{"compound": "A7 elemental antimony", "system": "iron on a lattice site, 1 in 32", "method": "AM05", "electronic density of states near the Fermi level (within about 0.4 eV) [states/eV per atom]": 0.406}
{"compound": "Ni4Ga3Ge (nickel gallium germanide)", "space_group": "R3", "system": "neutral vacancy on the germanium sublattice, 32-atom cell", "method": "LDA", "electronic density of states near the Fermi level (within about 0.4 eV) [states/eV per atom]": 0.417}
{"compound": "HfCoSi (hafnium cobalt silicide)", "space_group": "Pnma", "system": "neutral antisite silicon on the hafnium sublattice, 24-atom cell", "method": "HSE06", "electronic density of states near the Fermi level (within about 0.4 eV) [states/eV per atom]": 0.462}
{"compound": "intermetallic Ca2Pd3Au", "space_group": "R-3m", "system": "neutral vacancy on the calcium sublattice, 24-atom cell", "method": "LDA", "electronic density of states near the Fermi level (within about 0.4 eV) [states/eV per atom]": 0.435}
{"compound": "TiPt2SSe5", "space_group": "P3m1", "system": "iodine incorporated on the sulfur sublattice, 1 in 4", "method": "MS1", "electronic density of states near the Fermi level (within about 0.4 eV) [states/eV per atom]": 0.333}
{"compound": "ZrTiN (zirconium titanium nitride)", "space_group": "Pmmn", "system": "hafnium incorporated on the zirconium sublattice, 25% Hf", "method": "HISS", "electronic density of states near the Fermi level (within about 0.4 eV) [states/eV per atom]": 0.479}
{"compound": "Ba2Ag4Sn3Ge (barium silver tin germanide)", "space_group": "P-4m2", "method": "BEEF-vdW", "electronic density of states near the Fermi level (within about 0.4 eV) [states/eV per atom]": 0.492}
{"compound": "intermetallic YPd6Ga4", "space_group": "P-6m2", "method": "r2SCAN+SOC", "electronic density of states near the Fermi level (within about 0.4 eV) [states/eV per atom]": 0.388}